At the PBEsol on HSE06 geometries level, S on O's site in InGaZnO4 (P2/m) (Ga and Zn ordered in rows, charge +1, spin 1/2, on the O site with 2 Ga and 2 Zn at a mean 2.03 Å, about Cs symmetry, nucleus: S with 2 Ga at 2.25 Å and 2 Zn at 2.27 to 2.46 Å, part of the defect and with the most spin) (remark: this charge is never the stable one; the isotropic part lacks core polarization) shows an isotropic ³³S hyperfine constant of 25.0 MHz and a ³³S anisotropic hf interaction constant b (A_parallel = a_iso + 2b) of 46.6 MHz. At the rev-vdW-DF2 level, a (110)-oriented Ni2Si surface (No. 62) (outer planes as cut: Ni/Ni/Ni/Ni at depths of 0.0/0.4/0.6/1.0 Å, axes: 5.0 × 3.7 × 7.0 Å) (remark: not checked against measurements) shows a work function Φ of 4.8 eV. Measurements on Ni2Si (Pnma) find a work function of 4.79 eV (polycrystal). At the RPBE level, a single Ru adatom on Cu(100) with Al in a quarter of its top layer (remark: not checked against measurements; a lower route may have been missed; the added element's arrangement is assumed) shows a hopping diffusion barrier E_hop along the lowest-barrier direction of 0.956 eV and an adatom–substrate atom exchange barrier of 0.672 eV. At the r2SCAN with HSE06 band edges level, Co at a substitutional site in diamond cubic Si (remark: unreliable, as a larger cell changes the relaxation energy greatly; this method missed its lab check on levels) shows an avg. phonon energy (e⁻ capture at q = +1) of 37 meV. According to DFT (r2SCAN), a Zn atom (bonded to 4 O at 1.93 to 2.04 Å) in amorphous indium-zinc oxide (1:5 In:Zn) (undefected host, quenched structure no. 2) (remark: such values missed their lab check; a learned potential made the glass) has a ⁶⁷Zn quadrupole coupling C_Q (eQV_zz/h) of -15.6 MHz and a quadrupolar asymmetry of 0.41. According to transition-state theory on r2SCAN+rVV10, the reaction Mo(PhEt)2 → Mo(PhEt)* + PhEt* (Mo(PhEt)2 = bis(ethylbenzene)molybdenum) at a full inhibitor layer of pyridine (bound by pyridine → C5H4N* + ½ H2; 4.5 per nm²), less one molecule per cell, on bare (100) face of TiN (1.78 nm² supercell, gas pressure 10 Pa) (remark: not checked against measurements; from a constrained structure, not a true saddle; with estimated vibrations) has a log10 A (s⁻¹), reaction from the adsorbed state, 250 °C of 12.8 and a log10 of the forward rate constant from the adsorbed state (s⁻¹) at 250 °C of -36.9. At the transition-state theory on ωB97M-V//PBE0-D3(BJ) level, the gas-phase reaction TeHF → Te + HF (remark: not checked against measurements; spin-contaminated; the products need a change of spin) shows a log10 k_uni (s⁻¹) in the high-pressure limit at 200 °C of -7.6, a log10 k_uni (s⁻¹) in the high-pressure limit at 300 °C of -3.9 and a log10 k_uni (s⁻¹) in the high-pressure limit at 400 °C of -1.4. According to r2SCAN ΔSCF, the O atom (of those within 4 Å) whose 1s level changes most at an O vacancy holding one H (charge +1) in amorphous Ga-Zn oxide (Ga:Zn = 2:1) (remark: not checked against measurements; a learned potential made the glass; without the cell's charged background, about 0.2 eV higher per unit of positive charge; some sites include a lasting rearrangement of the glass) has a mean O 1s core-level binding-energy shift over 6 sites (relative to the O mean in the defect-free film) of 0.38 eV, an O 1s core-level binding energy shift relative to the O average in the defect-free film (minimum over 6 sites) of -0.65 eV and a shift in O 1s core-electron binding energy (ΔCEBE) from the O average of the film without defects, maximum of 6 sites of 1.15 eV. At the hybrid DFT (HSE06) level, the complex formed by the N interstitial and a F substitutional on O in monoclinic HfO2 (No. 14) (charge +1, spin 1/2, on the O site with 3 Hf at a mean 2.08 Å, about C1 symmetry, nucleus: O with 1 N at 1.39 Å and 3 Hf at 2.16 to 2.31 Å, 1.39 Å from the atom with the most spin) (remark: this charge is never the stable one) shows a p-orbital spin population in the atom's PAW sphere of 0.142 electrons. At the scalar-relativistic MP2 level, an isolated O⁰–Rb⁰ atom pair (lowest state found, E(AB) − E(A) − E(B)) (remark: not checked against measurements) shows an interaction energy at a separation of 0.15 Å of 9844.8 eV, an interaction energy at a separation of 0.2 Å of 5727.3 eV, an interaction energy at a separation of 0.25 Å of 3691.3 eV, an interaction energy at a separation of 0.3 Å of 2442.3 eV, an interaction energy at a separation of 0.35 Å of 1665.2 eV and an interaction energy at a separation of 0.4 Å of 1171.3 eV. According to HSE06 on r2SCAN geometries, oxygen on the carbon sublattice at the C core of a basal 90° Shockley partial in SiC (No. 186) (4H polytype, Burgers vector 1/3⟨1-100⟩, line along ⟨11-20⟩, glide plane (0001), core structure: glide set, with the double-period reconstruction, one defect per 12.3 Å of line) (remark: the same calculation in r2SCAN missed its lab check in Si) has a defect–dislocation interaction energy at EF = Eg/2 above the VBM, attraction counted as positive, charge 0 at the core and +2 in bulk of 2.78 eV and a binding energy to the dislocation in charge state 0 (positive = attractive) of 4.09 eV. At the DFT (r2SCAN) level, an In atom (with a share of the trapped electrons; neighbours O at 2.08, 2.15, 2.24 and 2.64 Å; nearest metal Ga at 2.57 Å; 3.81 Å from the defect) at interstitial H (charge -1; as a hydroxyl; nearest metals Zn at 2.4 Å, Zn at 2.5 Å, Zn at 2.8 Å, In at 2.9 Å and Ga at 2.9 Å) in amorphous InGaZnO_x (In/Ga/Zn molar ratio 1/3/2) (remark: such values missed their lab check, which had only other elements; a learned potential made the glass; metals trap two of the electrons, and in HSE06 such forms are almost never as stable as charge +1) shows a ¹¹⁵In NQCC (C_Q) of -465 MHz and a quadrupolar asymmetry of 0.32.